{"compound": "α-cristobalite SiO₂(101) with 4.9 Q3 silanols (single Si-OH) per nm²", "system": "reaction O-H* + SiMe3(NC4H8) → O-SiMe3* + pyrrolidine (first ligand exchange), 1.63 nm² surface cell", "method": "ωB97M-V//r2SCAN+rVV10", "remark": "r2SCAN+rVV10 missed its lab check on barriers; a higher saddle may lie on the way; a lower path may exist; includes a rearrangement after desorption", "E_a,overall incl. desorption (largest energy increase from any state to a later one) [eV]": 0.41}